{"compound": "N2H4 adsorbed on Ru(0001) precovered with 1.9 (Cp) per nm²", "system": "1.59 nm² cell", "method": "rev-vdW-DF2", "shortest bond from adsorbate N to surface Ru [Å]": 2.19, "N-H bond length within the adsorbate [Å]": 1.03, "N-N bond length within the adsorbate [Å]": 1.47}